| Crystal | Space group | System | Method | Remark | Q (V_Nb mechanism, equilibrium, Nb-rich, from the most stable site) [eV] | N-rich equilibrium activation enthalpy of diffusion via V_Nb, with its most stable site as the zero of energy [eV] |
|---|---|---|---|---|---|---|
| niobium(III) nitride (NbN) | P-6m2 | Zr impurity, chemical potentials bounded by the elemental phases or spontaneous vacancy formation, competing compounds not considered | DFT (r2SCAN) | this method missed its lab check | 6.39 | 3.73 |
| N3 Nb4 | I4/mmm | Ga impurity, chemical potentials bounded by the elemental phases or spontaneous vacancy formation, competing compounds not considered | DFT (r2SCAN) | this method missed its lab check | 4.93 | 3.30 |